Calculated properties

Q: What does r2SCAN+SOC give for a neutral N vacancy (next to 2 Hf and 4 Ti) in TiHf3N4 [#123] (simulation box of 32 atoms)?
A: The DOS within ~0.4 eV of EF is 0.333 states/eV per atom.

Q: What does MS-B86bl give for a neutral Pd vacancy (11-fold site) in Pd5MnAs [#123] (simulation box of 28 atoms)?
A: The DOS within ~0.4 eV of EF is 0.353 states/eV per atom, the DOS spin polarization near EF is 25.26 %, the net spin magnetic moment per cell is 18.25 μ_B and the largest single-site spin moment (m_max) is 4.198 μ_B.

Task: estimate the r²SCAN result for a substitutional Nb impurity at the Zr site (11-fold site) in Zr7Hf2 [#189] (1 of 21 replaced).
Answer: DOS within ~0.4 eV of EF 1.071 states/eV per atom

Task: estimate the GGA-PBEsol result for a substitutional Sr impurity at the Ba site (12-fold site) in tI32-BaGe3 (1 of 8 replaced).
Answer: DOS within ~0.4 eV of EF 0.405 states/eV per atom

Q: What does GGA-PBEsol give for a substitutional Bi impurity at the Ge site in niobium digermanide (NbGe2) [#153] (1 of 18 replaced)?
A: The DOS within ~0.4 eV of EF is 0.370 states/eV per atom.

Q: What does LDA give for a neutral Fe-on-Ti antisite in Ti3FeAl3Si2 [P31m] (27-atom cell)?
A: The DOS within ~0.4 eV of EF is 0.696 states/eV per atom, the DOS spin polarization near EF is -12.93 % and the largest single-site spin moment (m_max) is 2.003 μ_B.

Task: estimate the GGA-PBEsol result for HgZr [#123].
Answer: DOS within ~0.4 eV of EF 0.931 states/eV per atom

Q: What does optB88-vdW give for a neutral H interstitial in PdBiSe [P213] (24-atom cell)?
A: The DOS within ~0.4 eV of EF is 0.395 states/eV per atom.

Q: What does HSE06 give for CaLa2CSn [#123]?
A: The DOS within ~0.4 eV of EF is 0.167 states/eV per atom.

Q: What does HSE12s give for a substitutional Fe impurity at the Ga site in Ga2AuSe4 [#111] (1 of 8 replaced)?
A: The DOS within ~0.4 eV of EF is 0.327 states/eV per atom.

Task: estimate the r²SCAN result for a substitutional Ni impurity at the Pd site in Ga5Pd [#140] (1 of 4 replaced) (remark: doubtful).
Answer: DOS within ~0.4 eV of EF 0.221 states/eV per atom

Q: What does vdW-DF-cx give for Ir4TaCa2Si3 [#115]?
A: The DOS within ~0.4 eV of EF is 0.515 states/eV per atom.